First-principles data

| Crystal | Space group | Method | Lowest optical-branch frequency at the BZ center (negative for an imaginary mode) [cm⁻¹] |
|---|---|---|---|
| trigonal SrSnP₂O₈ | P3̄, No. 147 | HISS+SOC | 46.69 |